First-principles data

a-InGaZnO4 (low density, 5.53 g/cc), Zn atom (bonded to 4 O; 3.68 Å from the defect) at interstitial H (charge +1; as a hydroxyl; nearest metals In at 2.5 Å, Zn at 2.6 Å, Zn at 2.8 Å, Ga at 2.9 Å and Zn at 3.2 Å); r2SCAN (remark: not checked against measurements; a learned potential made the glass; without the cell's charged background, about 0.2 eV higher per unit of positive charge; with the core hole its sign may differ); initial-state Zn 1s core-level binding energy shift relative to the Zn average in the defect-free film: -0.03 eV; Zn 1s BE shift (initial state only, same atom, defective minus pristine): -0.14 eV
amorphous multicomponent oxide with In, Ga and Zn cations in a mole ratio of 1:1:4, Zn atom (bonded to 4 O; to 5 O without the defect; 2.57 Å from the defect) at an O vacancy (charge 0; the missing O was bonded to 1 In, 1 Ga and 2 Zn; nearest metals Ga at 1.6 Å, Zn at 1.7 Å, In at 2.4 Å, Zn at 2.6 Å and Zn at 3.3 Å); r2SCAN (remark: not checked against measurements; a learned potential made the glass; with the core hole its sign may differ); initial-state Zn 1s core-level binding energy shift relative to the Zn average in the defect-free film: 0.11 eV; Zn 1s BE shift (initial state only, same atom, defective minus pristine): 0.29 eV
amorphous oxide of Ga and Zn in the atomic ratio 1:2, Zn atom (bonded to 4 O; 3.94 Å from the defect) at interstitial H (charge -1; as a hydroxyl; nearest metals Zn at 2.3 Å, Zn at 2.4 Å, Ga at 2.6 Å, Ga at 2.6 Å and Ga at 2.9 Å); r2SCAN (remark: not checked against measurements; a learned potential made the glass; metals trap two of the electrons, and in HSE06 such forms are almost never as stable as charge +1; without the cell's charged background, about 0.2 eV higher per unit of positive charge; with the core hole its sign may differ); initial-state Zn 1s core-level binding energy shift relative to the Zn average in the defect-free film: 0.14 eV; Zn 1s BE shift (initial state only, same atom, defective minus pristine): 0.08 eV
amorphous oxide of In and Zn in the atomic ratio 5:1, Zn atom (bonded to 5 O; 3.82 Å from the defect) at an O vacancy holding one H (charge +1; as H on metal; the missing O was bonded to 4 In; nearest metals In at 2.0 Å, In at 2.2 Å, In at 2.8 Å, In at 3.0 Å and In at 3.6 Å); r2SCAN (remark: not checked against measurements; a learned potential made the glass; without the cell's charged background, about 0.2 eV higher per unit of positive charge; with the core hole its sign may differ); initial-state Zn 1s core-level binding energy shift relative to the Zn average in the defect-free film: 0.44 eV; Zn 1s BE shift (initial state only, same atom, defective minus pristine): 0.29 eV
amorphous oxide of In and Zn in the atomic ratio 1:5, Zn atom (bonded to 4 O; 3.45 Å from the defect) at interstitial H (charge -1; as H on metal; nearest metals Zn at 1.6 Å, Zn at 1.7 Å, Zn at 2.4 Å, Zn at 2.6 Å and Zn at 3.1 Å); r2SCAN (remark: not checked against measurements; a learned potential made the glass; usually not the lowest form at this charge; without the cell's charged background, about 0.2 eV higher per unit of positive charge; with the core hole its sign may differ); initial-state Zn 1s core-level binding energy shift relative to the Zn average in the defect-free film: -0.44 eV; Zn 1s BE shift (initial state only, same atom, defective minus pristine): 0.08 eV
amorphous oxide of In and Zn in the atomic ratio 1:2, Zn atom (bonded to 5 O; 3.73 Å from the defect) at interstitial H (charge -1; as H on metal; nearest metals Zn at 1.5 Å, In at 2.2 Å, Zn at 2.5 Å, In at 2.6 Å and Zn at 2.8 Å); r2SCAN (remark: not checked against measurements; a learned potential made the glass; usually not the lowest form at this charge; includes a lasting rearrangement of the glass; without the cell's charged background, about 0.2 eV higher per unit of positive charge; with the core hole its sign may differ); initial-state Zn 1s core-level binding energy shift relative to the Zn average in the defect-free film: 0.07 eV; Zn 1s BE shift (initial state only, same atom, defective minus pristine): 0.03 eV
amorphous multicomponent oxide with In, Ga and Zn cations in a mole ratio of 5:1:3, Zn atom (bonded to 4 O; 3.91 Å from the defect) at an O vacancy (charge 0; the missing O was bonded to 4 In; nearest metals In at 1.7 Å, In at 1.9 Å, In at 2.1 Å, In at 2.6 Å and Zn at 3.2 Å); r2SCAN (remark: not checked against measurements; a learned potential made the glass; it may ionize in a larger cell; with the core hole its sign may differ); initial-state Zn 1s core-level binding energy shift relative to the Zn average in the defect-free film: 0.07 eV; Zn 1s BE shift (initial state only, same atom, defective minus pristine): 0.17 eV
amorphous oxide of Ga and Zn in the atomic ratio 1:5, Zn atom (bonded to 4 O; 3.81 Å from the defect) at an O vacancy holding one H (charge +1; as H on metal; the missing O was bonded to 4 Zn; nearest metals Zn at 1.7 Å, Zn at 2.1 Å, Zn at 2.8 Å, Zn at 3.2 Å and Zn at 3.6 Å); r2SCAN (remark: not checked against measurements; a learned potential made the glass; includes a lasting rearrangement of the glass; without the cell's charged background, about 0.2 eV higher per unit of positive charge; with the core hole its sign may differ); initial-state Zn 1s core-level binding energy shift relative to the Zn average in the defect-free film: -0.23 eV; Zn 1s BE shift (initial state only, same atom, defective minus pristine): -0.09 eV
amorphous oxide of Ga and Zn in the atomic ratio 1:1, Zn atom (bonded to 5 O; 2.54 Å from the defect) at interstitial H (charge -1; as a hydroxyl; nearest metals Ga at 2.4 Å, Ga at 2.5 Å, Zn at 2.5 Å, Ga at 2.7 Å and Ga at 2.9 Å); r2SCAN (remark: not checked against measurements; a learned potential made the glass; metals trap two of the electrons, and in HSE06 such forms are almost never as stable as charge +1; includes a lasting rearrangement of the glass; without the cell's charged background, about 0.2 eV higher per unit of positive charge; with the core hole its sign may differ); initial-state Zn 1s core-level binding energy shift relative to the Zn average in the defect-free film: 0.01 eV; Zn 1s BE shift (initial state only, same atom, defective minus pristine): 0.06 eV
amorphous In-Zn oxide (In:Zn = 1:3), Zn atom (bonded to 4 O; 3.63 Å from the defect) at interstitial H (charge -1; as H on metal; nearest metals Zn at 1.7 Å, In at 1.9 Å, Zn at 2.6 Å, Zn at 2.8 Å and Zn at 3.2 Å); r2SCAN (remark: not checked against measurements; a learned potential made the glass; usually not the lowest form at this charge; without the cell's charged background, about 0.2 eV higher per unit of positive charge; with the core hole its sign may differ); initial-state Zn 1s core-level binding energy shift relative to the Zn average in the defect-free film: -0.18 eV; Zn 1s BE shift (initial state only, same atom, defective minus pristine): -0.04 eV
amorphous multicomponent oxide with In, Ga and Zn cations in a mole ratio of 1:3:6, Zn atom (neighbours O at 1.85, 1.90 and 1.91 Å; nearest metal Zn at 2.97 Å; 2.32 Å from the defect) at an O vacancy (charge +2; the missing O was bonded to 1 In, 2 Ga and 1 Zn; nearest metals Zn at 2.3 Å, In at 2.6 Å, Ga at 2.8 Å, Ga at 2.9 Å and Ga at 3.1 Å); r2SCAN (remark: not checked against measurements; a learned potential made the glass; without the cell's charged background, about 0.2 eV higher per unit of positive charge; with the core hole its sign may differ); initial-state Zn 1s core-level binding energy shift relative to the Zn average in the defect-free film: 0.94 eV; Zn 1s BE shift (initial state only, same atom, defective minus pristine): 0.82 eV
amorphous multicomponent oxide with In, Ga and Zn cations in a mole ratio of 2:1:3, Zn atom (bonded to 2 O; to 3 O without the defect; 2.26 Å from the defect) at an O vacancy (charge 0; the missing O was bonded to 1 In and 2 Zn; nearest metals In at 1.2 Å, Zn at 2.3 Å, Zn at 2.4 Å, In at 3.0 Å and Zn at 3.1 Å); r2SCAN (remark: not checked against measurements; a learned potential made the glass; includes a lasting rearrangement of the glass; with the core hole its sign may differ); initial-state Zn 1s core-level binding energy shift relative to the Zn average in the defect-free film: 1.43 eV; Zn 1s BE shift (initial state only, same atom, defective minus pristine): 0.18 eV